First-principles data

Compound; Symmetry; System; Functional; Remark; Result
one gallium atom on a suspended hexagonal BN single layer with one nitrogen monovacancy; -; -; HSE06+rVV10 on r2SCAN+rVV10 geometries; the same calculation in r2SCAN+rVV10 missed its lab check; "binding energy (at its deepest site, against the free atom, positive if bound) 2.12 eV; energy relative to the free atom (at the transition state for passing through) 1.44 eV; energy relative to an adatom on the pristine sheet (at its deepest site) -1.81 eV; energy relative to an adatom on the pristine sheet (at the transition state for passing through) 1.74 eV"
amorphous Si3N4 with 4.3 NH2 and 4.3 NH per nm²; -; "tricarbonyl(trimethylenemethane)ruthenium adsorbed on a full inhibitor layer of HCOOH (bound by HCOOH + NH2* → CHO2* + NH3; 4.3 per nm²), less one molecule per cell,, 1.16 nm² cell"; transition-state theory on HSE06-D3(BJ)//r2SCAN+rVV10; "not checked against measurements; one patch of a glass that a learned potential made; the slab has a lower form; with estimated vibrations"; "Arrhenius activation energy of molecular desorption (250 °C) 0.55 eV; log10 of the rate constant of molecular desorption in s⁻¹ (150 °C) 11.0; log10 of the rate constant of molecular desorption in s⁻¹ (250 °C) 12.3; log10 of the rate constant of molecular desorption in s⁻¹ (350 °C) 13.1"
Nb5Se4; I4/m; r2SCAN structure; HSE06 + Boltzmann transport with a constant mean free path; not checked against measurements; "transverse orbital magnetoresistance Δρ/ρ (averaged over three axes, with field times mean free path at 100 T nm) 2.6 %; transverse orbital magnetoresistance Δρ/ρ (averaged over three axes, with field times mean free path at 1000 T nm) 61 %; longitudinal orbital magnetoresistance Δρ/ρ (averaged over three axes, with field times mean free path at 100 T nm) 1.4 %; longitudinal orbital magnetoresistance Δρ/ρ (averaged over three axes, with field times mean free path at 1000 T nm) 23 %"
freestanding (011)-oriented ZrO2 thin film 8 cation layers thick, cut from the ferroelectric orthorhombic Pca2_1 phase; -; polar axis along c, 2 H2O adsorbed on each surface per 38 Å² cell; LDA on r2SCAN+rVV10 geometries; "not checked against measurements; includes the effect of the field from its faces' net charge; it may have no barrier to the lower form; only metastable"; "excess energy per surface area (mean of both faces, relative to the crystal and free H2O at 0 K) 0.220 J/m²; energy relative to the bulk monoclinic (P21/c) phase and free H2O at 0 K 105.1 meV per cation"
gas-phase reaction CoCp(CO)2 + C6H5OH → Co(OC6H5)(CO)2 + CpH; -; "second reactant: a molecular model of a phenolic hydroxyl; surface modeled: an oxidised carbon mask, or a resist"; transition-state theory with Eckart tunneling on ωB97M-V//ωB97X-D3(BJ); "not checked against measurements; needs a change of spin, so may be far slower"; "log10 of the rate constant in cm³ molecule⁻¹ s⁻¹ (100 °C, triplet path, high-pressure limit) -26.4; log10 of the rate constant in cm³ molecule⁻¹ s⁻¹ (200 °C, triplet path, high-pressure limit) -23.9; log10 of the rate constant in cm³ molecule⁻¹ s⁻¹ (300 °C, triplet path, high-pressure limit) -22.3; log10 of the rate constant in cm³ molecule⁻¹ s⁻¹ (400 °C, triplet path, high-pressure limit) -21.1"
wurtzite AlN; P63mc; Ge on Al's site, net spin 0 μB at charge +1 and 1 μB at charge 0; r²SCAN; "one charge is never the lowest (negative U); such energies were too low in their lab check"; "vertical photoionization energy (electron release from charge 0) 1.85 eV; vertical emission energy if radiative (hole capture at charge 0) 3.05 eV"
cubic AlAs; -; Se(As) center, net charge +1 per defect, number density 1 x 10^20/cm^3, scattering by free charge carriers excluded; HSE06 (partly with r2SCAN force constants) + T-matrix and Boltzmann transport; "the same calculation in r2SCAN missed its lab check on dopants that give free carriers; the defect's scattering is probably a little low; the change in the bonds probably reaches beyond the atoms calculated"; "reduction of the lattice thermal conductivity at 300 K 12 %; added thermal resistivity at 300 K 1.4 m K/kW"
a-Si2N2O surface with 1.7 NH2 nm⁻², 3.4 OH nm⁻² and 3.4 NH nm⁻²; -; reaction O-H* + SiH3Me → O-SiH2Me* + H2 (SiH3Me = methylsilane), surface cell area 1.18 nm², p = 10 Pa; transition-state theory on optB88-vdW//r2SCAN+rVV10; "r2SCAN+rVV10 missed its lab check on sticking probabilities; its edge-sharing tetrahedra may be unusually reactive; one patch of a glass that a learned potential made; the slab has a lower form"; "log10 of the net rate per site in s⁻¹, ignoring competing reactions (150 °C) -10.0; log10 of the net rate per site in s⁻¹, ignoring competing reactions (250 °C) -8.0; log10 of the net rate per site in s⁻¹, ignoring competing reactions (350 °C) -6.6; log10 of the net rate per site in s⁻¹, ignoring competing reactions (450 °C) -5.6"
clean Si(001) 2×1; -; reaction Ge2H6(g) → Ge2H5* + H* (dissociative adsorption) at neighbouring atoms of two dimers in one row (bare Ge and bare Ge), slab model with a 2.36 nm² lateral cell; rev-vdW-DF2//r2SCAN+rVV10; not checked against measurements; "adsorption energy before reaction (negative if bound) -0.59 eV; reaction energy (from the separated reactants to the product) -1.57 eV; reaction energy (from the separated reactants to the product, at the best site found) -1.54 eV"
gas-phase dissociative ionization e⁻ + TaCl(OMe) → TaCl⁺ + OCH3 + 2 e⁻; -; -; CCSD(T)//ωB97X-D3(BJ); "not checked against measurements; a ground state's spin is unsure"; thermochemical threshold energy at 0 K 13.00 eV
InGaZnO4; P2/m; interstitial O, Ga and Zn ordered in rows, charge +1, spin 1/2, about Cs symmetry, nucleus: In with 6 O at 2.14 to 2.26 Å, 5.71 Å from the atom with the most spin, mean of 2 alike; DD-PBE0 on HSE06 geometries; "the state is in doubt; the isotropic part lacks core polarization"; "isotropic ¹¹⁵In hyperfine coupling a -7.79 MHz; axial ¹¹⁵In hyperfine coupling b (A∥ = a + 2b) 0.52 MHz"
C2H6NO2⁺ cation in water; -; "singlet, protonated at amine N and carboxyl O; ligand, in any protonation state: glycinate"; B3LYP-D4/C-PCM with 12 explicit outer waters; a structure keeps a stray imaginary mode; "mean number of hydrogen bonds donated to the outer waters 4; mean number of hydrogen bonds accepted from the outer waters 2"